Relaxed structures from a DFT study of interstitial Al in Al2O3 (R-3c)

They can include metastable forms and reference structures, such as a clean host or a free molecule. Learned potentials proposed many of the starting structures, and made any amorphous part.

A periodic cell (Al77O114, charge -1), relaxed in HSE06:
191
Lattice="4.7596 10.9917 -4.3321 7.1393 -9.6178 -4.3321 -11.8989 -1.374 -4.3321" pbc="T T T"
Al -0.011 -0.003 -11.101
Al -0.006 -2.74 -10.593
Al -2.372 1.372 -10.6
Al 2.372 1.38 -10.599
O -3.304 -0.018 -9.883
O -0.93 -4.107 -9.752
O 1.653 -2.847 -9.758
O -0.723 -1.259 -9.789
O 4.032 -1.262 -9.751
O 1.472 -0.008 -9.769
O 6.205 0.008 -9.75
O -0.7 1.283 -9.796
O 4.016 1.26 -9.753
O 1.658 2.867 -9.754
O -0.913 4.113 -9.756
O -3.099 5.384 -9.75
O -3.134 -5.348 -9.746
O -3.122 -2.827 -9.725
O -3.095 2.858 -9.736
Al -4.764 -5.486 -8.896
Al -0.012 -5.48 -8.906
Al 2.396 -1.382 -8.917
Al 7.136 -1.365 -8.911
Al -2.41 -1.29 -8.913
Al 4.76 2.744 -8.929
Al 0.023 2.753 -8.921
Al -2.382 6.879 -8.907
Al -4.715 2.756 -8.84
Al -5.265 0.017 -8.636
Al 0.052 -0.006 -8.486
Al -4.769 -8.239 -8.427
Al -2.377 -4.086 -8.404
Al 2.399 -4.13 -8.43
Al 4.763 -0.001 -8.43
Al 9.52 0.002 -8.439
Al -2.369 4.141 -8.412
Al 2.401 4.126 -8.429
Al -4.771 8.242 -8.431
O -6.835 -0.117 -7.672
O -1.565 -0.076 -7.729
O -3.843 -9.618 -7.593
O -6.415 -8.352 -7.587
O -1.688 -8.344 -7.57
O -4.031 -6.762 -7.579
O -6.219 -5.508 -7.585
O -1.466 -5.476 -7.567
O 3.305 -5.482 -7.555
O -4.037 -4.254 -7.564
O 0.761 -4.252 -7.583
O 5.5 -4.231 -7.572
O -1.512 -2.691 -7.567
O -6.445 -2.647 -7.615
O 3.117 -2.645 -7.596
O 7.869 -2.622 -7.57
O 0.959 -1.38 -7.601
O 5.674 -1.388 -7.597
O 10.431 -1.367 -7.588
O 3.12 -0.122 -7.596
O 7.853 -0.119 -7.61
O 0.772 1.499 -7.623
O 5.492 1.497 -7.614
O 10.256 1.494 -7.624
O -6.188 2.739 -7.6
O 3.305 2.746 -7.6
O -1.337 2.836 -7.59
O 8.063 2.766 -7.62
O 5.473 4.023 -7.607
O -4.026 4.105 -7.584
O 0.784 4.05 -7.568
O -6.422 5.615 -7.577
O -1.644 5.615 -7.568
O 3.119 5.606 -7.57
O -3.842 6.885 -7.58
O -6.416 8.129 -7.598
O -4.046 9.728 -7.586
O 0.696 -6.732 -7.543
O 0.928 6.862 -7.546
O -1.663 8.109 -7.547
O -3.597 -1.608 -7.404
O -3.728 1.774 -7.397
Al -2.056 1.428 -6.753
Al 2.384 1.359 -6.755
Al 7.172 1.389 -6.817
Al -7.136 -6.876 -6.731
Al -2.385 -6.854 -6.736
Al 2.376 -6.865 -6.743
Al -4.801 -2.804 -6.686
Al 0.093 -2.784 -6.746
Al 4.755 -2.759 -6.745
Al 9.52 -2.731 -6.727
Al -4.178 0.068 -6.683
Al -7.196 1.428 -6.709
Al -4.767 5.53 -6.74
Al 0.005 5.517 -6.725
Al 4.77 5.497 -6.731
Al -2.405 9.607 -6.735
Al 2.383 -9.613 -6.258
Al -4.749 -5.526 -6.255
Al -7.24 -1.395 -6.282
Al 2.368 -1.381 -6.282
Al 7.125 -1.375 -6.261
Al -9.579 2.778 -6.252
Al 0.112 2.844 -6.255
Al 4.719 2.766 -6.308
Al -2.375 6.866 -6.255
Al 0 -5.499 -6.25
Al 4.763 -5.509 -6.246
Al -2.218 -1.567 -6.21
Al -4.69 2.796 -6.167
Al 7.146 6.85 -6.248
Al 2.386 6.875 -6.24
O -2.594 0.108 -5.592
O 6.272 0.087 -5.494
O 3.799 1.359 -5.473
O 6.371 2.704 -5.501
O 4.028 -9.73 -5.423
O 1.645 -8.131 -5.423
O 6.403 -8.131 -5.421
O -0.924 -6.872 -5.416
O 3.833 -6.869 -5.415
O -3.097 -5.619 -5.406
O 1.655 -5.611 -5.406
O 6.409 -5.601 -5.401
O -5.481 -4.098 -5.398
O -0.709 -4.031 -5.386
O 4.041 -4.027 -5.408
O -8.127 -2.78 -5.426
O 1.497 -2.778 -5.426
O 6.206 -2.745 -5.415
O -5.702 -1.726 -5.358
O -10.279 -1.497 -5.407
O -0.614 -1.534 -5.408
O 3.989 -1.537 -5.441
O -7.919 0.119 -5.403
O 1.649 0.111 -5.44
O -10.468 1.378 -5.413
O -0.742 1.498 -5.414
O -7.991 2.703 -5.392
O 1.705 2.669 -5.414
O 4.033 4.24 -5.418
O -5.484 4.276 -5.408
O -0.698 4.275 -5.404
O -3.287 5.507 -5.398
O 1.471 5.514 -5.391
O 6.229 5.49 -5.408
O -0.724 6.77 -5.405
O 4.037 6.756 -5.413
O 6.387 8.331 -5.418
O 1.65 8.358 -5.413
O 3.826 9.615 -5.424
O -3.287 -2.795 -5.314
O -5.895 1.625 -5.35
O -3.056 2.676 -5.291
Al 4.758 -8.24 -4.585
Al 2.393 -4.137 -4.566
Al 4.591 -0.079 -4.593
Al -9.552 -0.007 -4.578
Al 0.009 0.021 -4.586
Al 2.397 4.148 -4.553
Al 4.747 8.242 -4.573
Al -2.367 -4.152 -4.534
Al -5.002 -0.018 -4.537
Al -2.342 4.142 -4.534
Al 2.372 -6.863 -4.102
Al -4.766 -2.772 -4.065
Al 0.012 -2.765 -4.086
Al 4.753 -2.78 -4.091
Al -7.221 1.442 -4.079
Al -2.415 1.37 -4.109
Al 2.371 1.394 -4.086
Al 0.011 5.517 -4.083
Al 4.779 5.495 -4.09
O 3.17 -0.091 -3.281
O -1.46 0.008 -3.266
O 3.11 5.406 -3.253
O 3.112 -5.397 -3.242
O 0.931 -4.131 -3.244
O -1.641 -2.863 -3.234
O 3.102 -2.889 -3.247
O -4.072 -1.274 -3.222
O 0.701 -1.277 -3.242
O -6.295 0.023 -3.232
O -4.052 1.257 -3.23
O 0.734 1.261 -3.24
O -1.642 2.859 -3.218
O 3.058 2.902 -3.236
O 0.904 4.142 -3.236
Al -2.395 -1.372 -2.423
Al 2.321 -1.426 -2.401
Al -0.006 2.743 -2.405
Al -0.014 -0.001 -1.933

A periodic cell (Al77O114, charge +1), relaxed in HSE06:
191
Lattice="4.7596 10.9917 -4.3321 7.1393 -9.6178 -4.3321 -11.8989 -1.374 -4.3321" pbc="T T T"
Al 0.016 0 -11.084
Al 0.01 -2.75 -10.604
Al -2.36 1.377 -10.591
Al 2.384 1.38 -10.589
O 1.656 -2.841 -9.761
O -0.697 -1.268 -9.774
O -3.293 -0.021 -9.775
O 1.471 0.001 -9.754
O -0.713 1.259 -9.757
O -3.136 -5.352 -9.749
O -0.939 -4.099 -9.744
O -3.127 -2.823 -9.715
O 4.033 -1.27 -9.743
O 6.204 -0.016 -9.683
O 4.015 1.252 -9.719
O -3.13 2.824 -9.715
O 1.655 2.861 -9.746
O -0.935 4.08 -9.75
O -3.119 5.357 -9.744
Al -4.776 -5.498 -8.905
Al -0.02 -5.48 -8.907
Al -2.307 -1.362 -8.934
Al 2.385 -1.379 -8.913
Al 7.15 -1.4 -8.892
Al 0.011 2.734 -8.905
Al -4.805 2.804 -8.934
Al 4.733 2.752 -8.892
Al -2.383 6.843 -8.907
Al -4.758 0 -8.664
Al -4.754 -8.244 -8.424
Al -2.396 -4.12 -8.422
Al 2.38 -4.118 -8.43
Al 0.041 0.003 -8.447
Al 4.749 -0.015 -8.404
Al 9.539 -0.003 -8.404
Al -2.371 4.106 -8.422
Al 2.379 4.125 -8.424
Al -4.762 8.241 -8.43
O -6.444 -2.662 -7.66
O -1.611 -0.129 -7.66
O -6.221 2.79 -7.661
O -3.83 -9.616 -7.585
O -6.411 -8.357 -7.572
O -1.654 -8.352 -7.577
O -4.029 -6.764 -7.579
O 0.724 -6.745 -7.565
O -6.224 -5.515 -7.591
O -1.466 -5.479 -7.571
O 3.3 -5.498 -7.584
O -4.042 -4.245 -7.585
O 0.725 -4.229 -7.589
O 5.488 -4.24 -7.585
O -1.671 -2.622 -7.579
O 3.11 -2.641 -7.597
O 7.869 -2.635 -7.572
O 0.934 -1.378 -7.591
O 5.682 -1.384 -7.569
O 10.445 -1.371 -7.572
O 3.111 -0.116 -7.572
O 7.872 -0.12 -7.583
O 0.75 1.488 -7.591
O 5.481 1.487 -7.583
O 10.257 1.49 -7.569
O -1.441 2.743 -7.586
O 3.304 2.747 -7.572
O 8.068 2.754 -7.583
O -4.032 3.985 -7.579
O 0.734 4.013 -7.579
O 5.481 4.015 -7.569
O -6.412 5.618 -7.591
O -1.66 5.59 -7.571
O 3.105 5.611 -7.585
O -3.838 6.863 -7.589
O 0.922 6.863 -7.577
O -6.406 8.135 -7.597
O -1.659 8.119 -7.564
O -4.027 9.727 -7.584
O -3.951 -1.282 -7.47
O -6.273 -0.059 -7.471
O -4.052 1.341 -7.471
Al 4.753 -2.762 -6.752
Al 7.14 1.374 -6.839
Al 4.752 5.508 -6.752
Al -7.147 -6.872 -6.737
Al -2.374 -6.868 -6.738
Al 2.38 -6.842 -6.71
Al -4.843 -2.855 -6.73
Al 0.028 -2.758 -6.743
Al 9.523 -2.74 -6.737
Al -2.243 1.355 -6.731
Al 2.387 1.367 -6.737
Al -7.19 1.501 -6.731
Al -4.764 5.524 -6.743
Al -0.003 5.499 -6.738
Al -2.403 9.603 -6.71
Al -4.754 -5.561 -6.252
Al -0.008 -5.494 -6.257
Al 4.764 -5.502 -6.257
Al 2.375 -1.382 -6.271
Al 7.133 -1.392 -6.259
Al -4.76 0.002 -6.268
Al -9.577 2.776 -6.252
Al 0.055 2.784 -6.252
Al 4.748 2.763 -6.259
Al -2.376 6.86 -6.257
Al 2.374 6.869 -6.257
Al 7.137 6.878 -6.272
Al -7.232 -1.422 -6.235
Al -2.291 -1.431 -6.235
Al -4.753 2.853 -6.236
Al 2.381 -9.618 -6.009
O -5.667 -1.801 -5.484
O -2.746 0.114 -5.485
O -5.863 1.685 -5.487
O 4.052 -9.734 -5.351
O 1.646 -8.113 -5.351
O 6.412 -8.131 -5.41
O -0.923 -6.87 -5.411
O 3.838 -6.851 -5.387
O -3.103 -5.62 -5.415
O 1.645 -5.606 -5.411
O 6.411 -5.611 -5.413
O -5.485 -4.143 -5.399
O -0.734 -4.008 -5.421
O 4.026 -4.022 -5.422
O -8.114 -2.796 -5.422
O 1.473 -2.762 -5.429
O 6.208 -2.76 -5.425
O -3.315 -2.75 -5.408
O -10.241 -1.482 -5.421
O -0.66 -1.508 -5.422
O 4.012 -1.51 -5.442
O -7.862 0.124 -5.408
O 1.68 0.115 -5.412
O 6.389 0.115 -5.443
O -10.453 1.376 -5.415
O -0.808 1.442 -5.399
O 3.88 1.372 -5.383
O -3.1 2.625 -5.408
O 1.695 2.645 -5.418
O -7.983 2.7 -5.399
O 6.426 2.654 -5.443
O -0.72 4.243 -5.415
O 4.027 4.248 -5.425
O -5.502 4.303 -5.422
O -3.301 5.489 -5.421
O 1.456 5.498 -5.413
O 6.207 5.525 -5.442
O -0.727 6.756 -5.41
O 4.025 6.768 -5.422
O 1.669 8.346 -5.387
O 6.392 8.349 -5.429
O 3.843 9.622 -5.411
Al 4.778 -8.223 -4.56
Al -2.384 -4.128 -4.571
Al 2.375 -4.124 -4.581
Al 4.735 -0.069 -4.601
Al -9.52 0.007 -4.571
Al 0.025 0.009 -4.575
Al -2.371 4.12 -4.571
Al 2.388 4.137 -4.573
Al 4.762 8.25 -4.581
Al 2.374 -6.853 -4.072
Al -4.778 -2.785 -4.102
Al 4.743 -2.785 -4.115
Al 0.005 -2.75 -4.098
Al -4.758 -0.002 -4.086
Al -7.159 1.408 -4.102
Al -2.338 1.375 -4.102
Al 2.391 1.388 -4.09
Al -0.001 5.492 -4.092
Al 4.738 5.529 -4.115
O 0.919 -4.121 -3.265
O -1.65 -2.856 -3.252
O 3.101 -2.867 -3.259
O 0.736 -1.261 -3.257
O 3.106 2.875 -3.254
O 3.097 5.4 -3.258
O 3.105 -5.384 -3.24
O -1.442 -0.002 -3.232
O 3.326 0.011 -3.247
O 0.749 1.262 -3.239
O -1.644 2.861 -3.245
O 0.918 4.123 -3.247
O -4.051 -1.329 -3.109
O -6.262 0.051 -3.109
O -3.962 1.276 -3.109
Al -2.354 -1.388 -2.378
Al 2.358 -1.393 -2.411
Al 0 2.742 -2.406
Al 0.008 0.006 -1.925

A periodic cell (Al77O114, charge +3), relaxed in HSE06:
191
Lattice="4.7596 10.9917 -4.3321 7.1393 -9.6178 -4.3321 -11.8989 -1.374 -4.3321" pbc="T T T"
Al 0.011 -0.002 -11.076
Al 0.011 -2.754 -10.595
Al -2.354 1.383 -10.611
Al 2.37 1.375 -10.58
O -3.277 -0.033 -9.819
O -3.105 -5.377 -9.742
O -0.926 -4.116 -9.739
O 1.656 -2.866 -9.749
O -3.125 -2.84 -9.729
O -0.709 -1.265 -9.748
O 4.03 -1.27 -9.749
O 1.459 -0.002 -9.744
O 6.207 -0.015 -9.712
O -0.73 1.255 -9.734
O 4.019 1.255 -9.742
O -3.117 2.834 -9.729
O 1.648 2.862 -9.74
O -0.93 4.119 -9.742
O -3.112 5.376 -9.739
Al -4.763 -5.5 -8.906
Al 0 -5.484 -8.892
Al -2.327 -1.38 -8.945
Al 2.375 -1.381 -8.908
Al 7.149 -1.402 -8.908
Al 0.005 2.746 -8.906
Al -4.78 2.795 -8.945
Al 4.732 2.753 -8.908
Al -2.389 6.862 -8.892
Al -4.759 -0.001 -8.803
Al -4.754 -8.238 -8.415
Al -2.378 -4.135 -8.431
Al 2.384 -4.119 -8.418
Al 0.015 -0.001 -8.426
Al 4.741 -0.022 -8.415
Al 9.548 -0.006 -8.415
Al -2.369 4.128 -8.431
Al 2.372 4.122 -8.415
Al -4.763 8.245 -8.418
O -3.837 -9.617 -7.58
O -1.67 -8.354 -7.576
O -6.408 -8.349 -7.574
O -4.034 -6.753 -7.574
O 0.746 -6.779 -7.595
O -6.214 -5.483 -7.566
O -1.452 -5.504 -7.585
O 3.307 -5.502 -7.59
O -4.024 -4.241 -7.585
O 0.727 -4.242 -7.582
O 5.49 -4.234 -7.58
O -6.413 -2.604 -7.571
O -1.686 -2.623 -7.577
O 3.105 -2.638 -7.583
O 7.874 -2.642 -7.574
O 0.914 -1.38 -7.58
O 5.682 -1.389 -7.581
O 10.451 -1.377 -7.572
O -3.967 -1.296 -7.559
O -1.677 -0.132 -7.571
O 3.103 -0.119 -7.572
O 7.876 -0.128 -7.611
O -6.277 -0.038 -7.559
O -4.032 1.333 -7.559
O 0.717 1.48 -7.566
O 5.472 1.487 -7.611
O 10.261 1.492 -7.581
O -6.186 2.734 -7.571
O 3.296 2.745 -7.574
O -1.454 2.755 -7.585
O 8.073 2.761 -7.611
O -4.025 3.972 -7.577
O 0.727 4.004 -7.574
O 5.477 4.017 -7.581
O -6.401 5.602 -7.58
O -1.646 5.614 -7.585
O 3.109 5.606 -7.58
O -3.828 6.871 -7.582
O 0.931 6.851 -7.576
O -6.406 8.129 -7.583
O -1.641 8.156 -7.595
O -4.028 9.735 -7.59
Al 7.14 1.373 -6.932
Al -4.774 -2.833 -6.751
Al -7.204 1.429 -6.751
Al -2.298 1.403 -6.751
Al -7.142 -6.862 -6.741
Al -2.389 -6.865 -6.728
Al 2.384 -6.844 -6.713
Al 0.018 -2.762 -6.74
Al 4.754 -2.757 -6.744
Al 9.529 -2.749 -6.741
Al 2.375 1.366 -6.741
Al -4.756 5.516 -6.74
Al 0.001 5.484 -6.728
Al 4.756 5.505 -6.744
Al -2.404 9.607 -6.713
Al -4.759 -0.001 -6.496
Al -4.762 -5.518 -6.251
Al -0.008 -5.496 -6.25
Al 2.371 -1.381 -6.263
Al 7.137 -1.401 -6.278
Al -9.535 2.761 -6.251
Al 0.021 2.755 -6.251
Al 4.739 2.764 -6.278
Al -2.375 6.861 -6.25
Al 7.14 6.881 -6.263
Al 4.767 -5.488 -6.248
Al -7.22 -1.404 -6.24
Al -2.313 -1.43 -6.24
Al -4.744 2.832 -6.24
Al 2.384 6.86 -6.248
Al 2.381 -9.618 -6.059
O 6.372 0.107 -5.487
O 6.427 2.672 -5.487
O 4.049 -9.732 -5.38
O 1.645 -8.117 -5.38
O 6.417 -8.126 -5.419
O -0.93 -6.868 -5.419
O 3.838 -6.856 -5.41
O -3.117 -5.603 -5.412
O 1.646 -5.603 -5.417
O 6.416 -5.607 -5.408
O -5.493 -3.973 -5.415
O -0.739 -4.003 -5.425
O 4.03 -4.011 -5.412
O -8.064 -2.757 -5.407
O -3.332 -2.735 -5.421
O 1.452 -2.749 -5.417
O 6.214 -2.743 -5.402
O -10.235 -1.481 -5.425
O -0.72 -1.485 -5.407
O 4.02 -1.502 -5.416
O -5.485 -1.334 -5.433
O -3.241 0.037 -5.433
O -7.841 0.131 -5.421
O 1.66 0.111 -5.407
O -5.55 1.295 -5.433
O -0.952 1.35 -5.415
O -10.432 1.378 -5.412
O 3.864 1.378 -5.397
O -7.832 2.621 -5.415
O -3.104 2.603 -5.421
O 1.658 2.629 -5.41
O -5.493 4.239 -5.407
O -0.728 4.223 -5.412
O 4.038 4.234 -5.402
O -3.303 5.482 -5.425
O 1.458 5.491 -5.408
O 6.21 5.513 -5.416
O -0.726 6.749 -5.419
O 4.032 6.758 -5.412
O 1.664 8.347 -5.41
O 6.414 8.361 -5.417
O 3.845 9.619 -5.417
Al 4.779 -8.223 -4.576
Al -2.372 -4.135 -4.565
Al 2.377 -4.115 -4.576
Al -9.532 0 -4.565
Al 0.012 -0.006 -4.56
Al 4.729 -0.042 -4.613
Al -2.372 4.133 -4.565
Al 2.38 4.126 -4.574
Al 4.769 8.242 -4.576
Al -4.759 -0.001 -4.188
Al 2.371 -6.843 -4.083
Al 0.002 -2.754 -4.086
Al 4.753 -2.76 -4.094
Al 2.369 1.379 -4.099
Al 0.004 5.487 -4.083
Al 4.754 5.507 -4.094
Al -4.738 -2.796 -4.046
Al -7.19 1.379 -4.046
Al -2.348 1.415 -4.046
O 0.924 -4.118 -3.251
O -1.657 -2.861 -3.258
O -1.483 -0.005 -3.262
O 0.721 1.261 -3.252
O 3.101 2.857 -3.253
O 3.107 -5.376 -3.24
O 3.109 -2.85 -3.248
O -4.046 -1.3 -3.172
O 0.724 -1.257 -3.25
O -6.24 0.031 -3.172
O 3.333 0.023 -3.245
O -3.99 1.266 -3.172
O -1.639 2.875 -3.244
O 0.93 4.122 -3.242
O 3.12 5.375 -3.234
Al -2.358 -1.391 -2.381
Al 2.361 -1.383 -2.408
Al 0.01 2.753 -2.396
Al 0.006 0.007 -1.918

A periodic cell (Al77O114, charge +2, net moment 1 μB), relaxed in HSE06:
191
Lattice="4.7596 10.9917 -4.3321 7.1393 -9.6178 -4.3321 -11.8989 -1.374 -4.3321" pbc="T T T"
Al 0.015 0 -11.08
Al 0.011 -2.751 -10.601
Al -2.358 1.379 -10.595
Al 2.378 1.379 -10.585
O 1.656 -2.853 -9.756
O -0.7 -1.266 -9.764
O -3.289 -0.024 -9.786
O -3.12 -5.364 -9.744
O -0.933 -4.105 -9.742
O -3.126 -2.829 -9.719
O 4.033 -1.271 -9.745
O 1.467 0 -9.749
O 6.205 -0.019 -9.693
O -0.719 1.258 -9.747
O 4.019 1.253 -9.728
O -3.125 2.827 -9.719
O 1.652 2.862 -9.742
O -0.933 4.101 -9.744
O -3.116 5.365 -9.742
Al -4.769 -5.499 -8.904
Al -0.012 -5.476 -8.899
Al -2.313 -1.368 -8.94
Al 2.381 -1.381 -8.911
Al 7.151 -1.405 -8.894
Al 0.008 2.739 -8.904
Al -4.797 2.801 -8.94
Al 4.729 2.754 -8.894
Al -2.391 6.848 -8.899
Al -4.759 -0.001 -8.702
Al -4.752 -8.24 -8.419
Al -2.391 -4.126 -8.424
Al 2.383 -4.119 -8.426
Al 0.031 0.002 -8.438
Al 4.745 -0.018 -8.405
Al 9.543 -0.005 -8.405
Al -2.37 4.112 -8.424
Al 2.373 4.125 -8.419
Al -4.763 8.243 -8.426
O -3.832 -9.616 -7.582
O -6.409 -8.353 -7.571
O -1.66 -8.351 -7.577
O -4.031 -6.757 -7.576
O 0.736 -6.761 -7.581
O -6.22 -5.502 -7.579
O -1.46 -5.49 -7.577
O 3.303 -5.498 -7.585
O -4.037 -4.238 -7.583
O 0.727 -4.236 -7.586
O 5.489 -4.239 -7.582
O -6.437 -2.642 -7.625
O -1.675 -2.624 -7.58
O 3.109 -2.64 -7.592
O 7.871 -2.639 -7.571
O 0.927 -1.38 -7.587
O 5.683 -1.386 -7.572
O 10.447 -1.374 -7.571
O -1.632 -0.133 -7.625
O 3.108 -0.117 -7.571
O 7.873 -0.121 -7.592
O 0.736 1.484 -7.579
O 5.479 1.486 -7.592
O 10.258 1.491 -7.572
O -1.45 2.743 -7.583
O 3.3 2.746 -7.571
O -6.207 2.773 -7.625
O 8.068 2.755 -7.592
O -4.029 3.982 -7.58
O 0.729 4.007 -7.576
O 5.479 4.015 -7.572
O -6.407 5.613 -7.587
O -1.654 5.601 -7.577
O 3.105 5.609 -7.582
O -3.834 6.868 -7.586
O 0.924 6.858 -7.577
O -6.406 8.133 -7.592
O -1.651 8.138 -7.581
O -4.028 9.73 -7.585
O -3.955 -1.281 -7.496
O -6.27 -0.056 -7.496
O -4.051 1.335 -7.496
Al 7.14 1.373 -6.861
Al -7.144 -6.867 -6.737
Al -2.382 -6.866 -6.732
Al 2.382 -6.837 -6.709
Al -4.818 -2.834 -6.737
Al 0.025 -2.76 -6.742
Al 4.754 -2.761 -6.748
Al 9.526 -2.745 -6.737
Al -2.276 1.365 -6.737
Al 2.381 1.367 -6.737
Al -7.183 1.467 -6.737
Al -4.761 5.522 -6.742
Al -0.001 5.49 -6.732
Al 4.753 5.507 -6.748
Al -2.408 9.601 -6.709
Al -4.76 -5.535 -6.251
Al -0.009 -5.495 -6.254
Al 4.767 -5.497 -6.253
Al 2.374 -1.382 -6.269
Al 7.135 -1.396 -6.263
Al -4.759 -0.001 -6.323
Al -9.551 2.768 -6.251
Al 0.035 2.765 -6.251
Al 4.745 2.763 -6.263
Al -2.375 6.86 -6.254
Al 2.377 6.864 -6.253
Al 7.137 6.879 -6.269
Al -7.23 -1.418 -6.247
Al -2.295 -1.432 -6.247
Al -4.751 2.848 -6.247
Al 2.381 -9.618 -5.988
O -5.577 -1.607 -5.487
O -2.959 0.094 -5.487
O 6.385 0.112 -5.454
O -5.741 1.511 -5.487
O 6.426 2.658 -5.454
O 4.054 -9.732 -5.361
O 1.642 -8.112 -5.361
O 6.416 -8.129 -5.413
O -0.927 -6.869 -5.413
O 3.837 -6.855 -5.396
O -3.111 -5.611 -5.413
O 1.645 -5.605 -5.413
O 6.414 -5.61 -5.41
O -5.494 -4.06 -5.409
O -0.736 -4.005 -5.423
O 4.028 -4.018 -5.417
O -8.088 -2.78 -5.416
O 1.463 -2.756 -5.424
O 6.211 -2.754 -5.415
O -3.318 -2.742 -5.412
O -10.238 -1.483 -5.423
O -0.688 -1.494 -5.416
O 4.015 -1.508 -5.432
O -7.853 0.122 -5.412
O 1.673 0.113 -5.409
O -10.441 1.378 -5.413
O -0.876 1.392 -5.409
O 3.874 1.374 -5.387
O -3.105 2.618 -5.412
O 1.676 2.636 -5.412
O -7.906 2.665 -5.409
O -0.724 4.231 -5.413
O 4.031 4.242 -5.415
O -5.501 4.272 -5.416
O -3.303 5.485 -5.423
O 1.456 5.494 -5.41
O 6.207 5.521 -5.432
O -0.727 6.752 -5.413
O 4.027 6.765 -5.417
O 1.666 8.348 -5.396
O 6.403 8.355 -5.424
O 3.844 9.622 -5.413
Al 4.782 -8.22 -4.562
Al -2.379 -4.129 -4.569
Al 2.375 -4.12 -4.579
Al 4.733 -0.061 -4.608
Al -9.524 0.003 -4.569
Al 0.025 0 -4.567
Al -2.373 4.125 -4.569
Al 2.384 4.131 -4.572
Al 4.765 8.246 -4.579
Al 2.373 -6.848 -4.073
Al -4.762 -2.795 -4.086
Al 0.003 -2.752 -4.093
Al 4.747 -2.776 -4.106
Al -4.758 -0.001 -4.074
Al -7.176 1.4 -4.086
Al -2.337 1.393 -4.086
Al 2.384 1.385 -4.092
Al 0.002 5.487 -4.087
Al 4.743 5.521 -4.106
O 0.92 -4.12 -3.26
O -1.652 -2.86 -3.253
O 3.103 -2.861 -3.255
O 0.73 -1.26 -3.253
O 3.11 2.867 -3.251
O 3.106 -5.381 -3.239
O -1.462 -0.005 -3.249
O 3.326 0.014 -3.248
O 0.737 1.261 -3.245
O -1.641 2.865 -3.245
O 0.926 4.122 -3.244
O 3.107 5.389 -3.246
O -4.044 -1.323 -3.139
O -6.26 0.041 -3.138
O -3.971 1.279 -3.138
Al -2.35 -1.392 -2.377
Al 2.359 -1.39 -2.41
Al 0.006 2.748 -2.4
Al 0.007 0.008 -1.922
